Computed values

[r²SCAN+rVV10] unsupported 8-cation-layer (110) slab cleaved from ferroelectric o-HfO2 (Pca21), polar axis c, with 1 H2O taken up on each face per 36 Å² cell (remark: not checked against measurements): average surface M–O_3c bond length = 2.09 Å, avg. Bader charge of surface O (CN = 3) = -1.30 e, mean OH–cation bond distance for surface OH with 1 cation neighbour = 2.00 Å, average q_Bader of surface OH bound to 1 cation = -0.68 e, mean cation–OH bond distance for 2-fold coordinated OH at the surface = 2.18 Å, avg. OH Bader charge (at the surface, bound to 2 cations) = -0.69 e
[r²SCAN+rVV10] freestanding anatase (I41/amd) TiO2 (101) slab with 4 cation layers, 2×1 cell, with 2 × (O replaced by NH) on each face per 39 Å² cell (remark: not checked against measurements): average surface M–O_3c bond length = 1.97 Å, avg. Bader charge of surface O (CN = 3) = -1.21 e
[r²SCAN+rVV10] unsupported ultrathin film of alpha-phase Al2O3 (corundum, R-3c) consisting of 8 cation layers parallel to (01-12), indexed on a 4.8 × 4.8 × 13.0 Å cell, with 1 H2O taken up on each face per 24 Å² cell (remark: not checked against measurements): average surface M–O_3c bond length = 1.85 Å, avg. Bader charge of surface O (CN = 3) = -1.65 e, average surface M–O_4c bond length = 1.92 Å, avg. Bader charge of surface O (CN = 4) = -1.68 e, mean OH–cation bond distance for surface OH with 1 cation neighbour = 1.79 Å, average q_Bader of surface OH bound to 1 cation = -0.81 e
[r²SCAN+rVV10] a free-standing (-111) film of 5 cation layers cut from monoclinic (P21/c) Hf0.5Zr0.5O2, Hf and Zr in alternate planes, with 2 H2O taken up on each face per 44 Å² cell (remark: not checked against measurements; sensitive to the arrangement of H): mean d(M–O_3c) on the higher-E_vac face = 2.13 Å, ⟨q_Bader⟩ of O bound to 3 cations at the higher-E_vac surface = -1.32 e, mean d(M–O_4c) on the higher-E_vac face = 2.18 Å, ⟨q_Bader⟩ of O bound to 4 cations at the higher-E_vac surface = -1.36 e, ⟨d(OH–cation)⟩ for OH bound to 1 cation (higher-vacuum-level surface) = 2.09 Å, average OH Bader charge on the termination with the higher vacuum level (species bound to 1 cation) = -0.69 e
[r²SCAN+rVV10] a free-standing (011) film of 8 cation layers cut from polar orthorhombic (Pca21) ZrO2, polar axis c, at +1.5% biaxial strain, bare, faces named by its polarization as cut (remark: not checked against measurements; the film left that phase as it relaxed, and what it became depends on the search): mean M–(μ_3-O) bond distance on the face with positive bound charge = 2.17 Å, avg. Bader charge of O (CN = 3, +P surface) = -1.32 e
[r²SCAN+rVV10] (11-20) slab in vacuum with 8 cation layers cleaved from bulk wurtzite ZnO (space group P6_3mc), bare (remark: not checked against measurements): average surface M–O_3c bond length = 1.89 Å, avg. Bader charge of surface O (CN = 3) = -1.21 e
[r²SCAN+rVV10] a free-standing (0001) film of 2 cation layers cut from hexagonal (P-3m1) La2O3, indexed on a 3.9 × 3.9 × 6.1 Å cell, bare (remark: not checked against measurements): average surface M–O_3c bond length = 2.35 Å, avg. Bader charge of surface O (CN = 3) = -1.38 e
[r²SCAN+rVV10] isolated slab of 8 cation layers cleaved from bulk Fm-3m fluorite CeO2 parallel to (110), with 1 H2O taken up on each face per 42 Å² cell (remark: not checked against measurements; sensitive to the arrangement of H): average bond length d_avg of O coordinated to 3 metal atoms at the surface with lower E_vac = 2.28 Å, mean Bader charge on O atoms coordinated by 3 cations on the lower-vacuum-level face = -1.15 e, mean bond length of OH with 1 nearest-neighbour cation at the face of lower vacuum energy = 2.12 Å, mean Bader charge on OH coordinated to 1 cation on the lower-vacuum-level side = -0.61 e, average bond length of OH bonded to 3 cations on the surface with the lower vacuum level = 2.52 Å, average net Bader charge of OH with 3 cation neighbors at the lower-vacuum-level surface = -0.68 e